DFT results

PBEsol ΔSCF on HSE06 geometries run on bilayer of a-Al2O3 on top of a-InGa3Zn2O8, O atom (bonded to 1 Ga at 1.82 Å, 1 Zn at 1.98 Å and 1 In at 2.08 Å; 1.6 Å from the defect's centre; 3.0 Å into the amorphous InGa3Zn2O8 from the interface) at interstitial H (charge +1; 1.6 Å into the amorphous InGa3Zn2O8 from the interface) in a stack (remark: atoms' shifts narrowly missed their lab check; one small model of the interface) finished: core-level O 1s binding-energy shift (relative to the same atom without the defect) = 0.54 eV, initial-state part of the O 1s shift (relative to the same atom without the defect) = 0.56 eV, final-state (screening) part of the O 1s shift (relative to the same atom without the defect) = -0.02 eV
TASK on r2SCAN geometries run on Be-doped Ge (Fd-3m, 6.8×10²⁰ cm⁻³, 1.56 at.% substitutional Be), neutral dopants arranged periodically, fixed undoped r2SCAN cell, without spin-orbit interaction, Ec evaluated at L (remark: not checked against measurements) finished: dopant scattering potential for holes (rms matrix element times cell volume, between states 0.55 Å⁻¹ apart and 0.38 eV from the band edge) = 71 eV Å³
RPBE on r2SCAN geometries run on Ta-site In in amorphous Ta4N, avg. over sites (remark: not checked against measurements; a learned potential made the glass) finished: substitution energy (against bulk In and bulk Ta) = 1.69 eV
DFT-PBEsol run on wurtzite AlN with 16.7% Zn and 16.7% Zr on the cation sublattice, (0001) film biaxially strained by +1%, one Al32Zn8Zr8N48 SQS, P reversal in 48 f.u., lowest path found, path unconstrained (remark: not checked against measurements) finished: switching barrier = 62.5 meV per formula unit
PBE0-D3(BJ)//ωB97X-D3(BJ) run on gas-phase dissociative ionization e⁻ + CrO2(OH)(OiPr) → CrO2(OiPr)⁺ (rearranged) + OH + 2 e⁻ (remark: not checked against measurements) finished: thermochemical threshold energy at 0 K = 11.59 eV
DFT-r2SCAN run on zinc-blende CdTe in F-43m, #216, F_Te defect, charge -1, C2v symmetry, atom: the defect's F, with 2 Cd as neighbours finished: on-site force constant (stiffest axis, with all other atoms held) = 7.79 eV/Å², on-site force constant (middle axis, with all other atoms held) = 1.22 eV/Å², on-site force constant (softest axis, with all other atoms held) = 0.48 eV/Å²
PBEsol ΔSCF on HSE06 geometries run on amorphous Al2O3 on amorphous InGaZn4O7, Al atom (bonded to 3 O at 1.76 to 1.78 Å and 1 N at 1.89 Å; bonded to the added N; 5.2 Å into the amorphous Al2O3 from the interface) at an O vacancy with added N (charge +1; 5.3 Å into the amorphous Al2O3 from the interface) in a stack (remark: atoms' shifts narrowly missed their lab check; one small model of the interface; the frozen core made Al's shifts 12% off in test molecules) finished: core-level Al 2p binding-energy shift (relative to the same atom without the defect) = 0.07 eV, initial-state part of the Al 2p shift (relative to the same atom without the defect) = 0.18 eV, final-state (screening) part of the Al 2p shift (relative to the same atom without the defect) = -0.11 eV
r2SCAN+rVV10 run on clean Ir(111) surface, band of the rock of CH3 bonded to C (mixed with the wag of CH2 bonded to C and Zn; the 2nd highest in wavenumber of 3 such; one mode per cell) at the reacting site before the step ZnEt* → Zn* + Et* (earlier: ZnEt2 dissociates at its bond to Et), simulation cell of 1.0 nm² (remark: such values missed their lab check in r2SCAN+rVV10; noisy force constants) finished: harmonic wavenumber = 1135 cm-1, harmonic wavenumber with D in place of H = 938 cm-1
PBEsol on HSE06 geometries run on beta-Ga2O3, nearest-neighbor Ge_Ga–O_i pair, charge 0, spin 1/2, on the Ga site with 4 O at a mean 1.84 Å, about C1 symmetry, nucleus: Ga with 5 O at 1.86 to 1.99 Å, 1.99 Å from the atom with the most spin (remark: this charge is never the stable one) finished: quadrupole coupling eQVzz/h of ⁶⁹Ga = 30.4 MHz, net spin on the atom (in its Voronoi cell) = 0.000 electrons
TASK on r2SCAN geometries run on heavily zinc-doped BAs (F-43m, 2.3×10²¹ dopant atoms/cm³ on 6.25% of the boron sites), regularly spaced neutral dopants, constrained to the pristine r2SCAN cell, no SO coupling (remark: not checked against measurements) finished: Fermi level below the valence band edge (undoped host with as many holes in jellium) = 0.667 eV
HSE06 + one-dimensional multiphonon theory run on hexagonal La2O3 in P-3m1, #164, C_O defect, net spin moment: 1 μB for charge +3, 2 μB for charge +2, metastable defect configuration for charge +2 (remark: one charge is never the lowest (negative U); a lower electronic state was found; the carrier changes its orbital on the way; from an extrapolated curve; near or past the s-wave limit, so it only shows fast capture; such values missed their lab check badly, and real capture can be far faster) finished: direct multiphonon capture cross-section at 300 K (electron capture at charge +3) = 2.6e-13 cm², direct multiphonon capture cross-section at 150 K (electron capture at charge +3) = 6.2e-13 cm², direct multiphonon capture cross-section at 450 K (electron capture at charge +3) = 1.5e-13 cm², direct multiphonon capture coefficient at 300 K (electron capture at charge +3) = 3e-06 cm³/s, activation energy of the capture cross-section near 300 K (electron capture at charge +3) = -0.03 eV
DFT-r2SCAN run on amorphous ternary oxide containing gallium and zinc in a mole ratio of 2 to 1, O atom (bonded to 3 Ga; 1.72 Å from the defect) at interstitial H (charge +1; as a hydroxyl; nearest metals Ga at 2.4 Å, Ga at 2.5 Å, Zn at 2.5 Å, Ga at 2.6 Å and Ga at 3.4 Å) (remark: not checked against measurements; a learned potential made the glass; includes a lasting rearrangement of the glass; without the cell's charged background, about 0.2 eV higher per unit of positive charge; with the core hole its sign may differ) finished: initial-state O 1s binding-energy shift (relative to its element's mean in the defect-free film) = -0.19 eV, initial-state O 1s binding-energy shift (relative to the same atom without the defect) = 0.19 eV
r2SCAN with semicore states run on amorphous multicomponent oxide with In, Ga and Zn cations in a mole ratio of 2:1:2, O atom (bonded to 4 Zn at 1.94 to 2.02 Å), undefected host, quenched structure no. 5 (remark: such values missed their lab check; a learned potential made the glass) finished: quadrupole coupling C_Q of ¹⁷O = -1.97 MHz
PBEsol ΔSCF on HSE06 geometries run on fully strained Si0.5Ge0.5 on Si(001), Ge atom (bonded to 2 Si at 2.39 to 2.62 Å and 2 Ge at 2.45 to 2.51 Å; 3.5 Å from the defect's centre; 2.4 Å into the Si0.5Ge0.5 from the interface) at a Ge vacancy (charge -2; 4.9 Å into the Si0.5Ge0.5 from the interface) in a stack (remark: atoms' shifts narrowly missed their lab check; one small model of the interface) finished: core-level Ge 2p binding-energy shift (relative to the same atom without the defect) = -0.71 eV, initial-state part of the Ge 2p shift (relative to the same atom without the defect) = -0.58 eV, final-state (screening) part of the Ge 2p shift (relative to the same atom without the defect) = -0.13 eV
HSE06 ΔSCF run on Al2O3 on the cation-terminated In0.5Ga0.5As(001) surface, Ga atom (bonded to 2 O at 1.83 to 1.92 Å and 2 As at 2.46 to 2.53 Å; bonded to the added O; 0.6 Å into the In0.5Ga0.5As from the interface) at a Ga dangling bond (backed by two As and one O) with added OH (charge 0; 0.2 Å into the amorphous Al2O3 from the interface) in a stack (remark: atoms' shifts narrowly missed their lab check; one small model of the interface; the alloy is an ordered stand-in) finished: core-level Ga 2p binding-energy shift (relative to the mean line inside the In0.5Ga0.5As without the defect) = 0.09 eV
rev-vdW-DF2 with HSE06 band edges run on cubic SrTiO3, Au_Sr defect, chemical potentials referenced to the elemental phases (remark: not checked against measurements) finished: formation energy with Fermi level in mid gap = 8.51 eV, most stable charge with Fermi level in mid gap = -1 e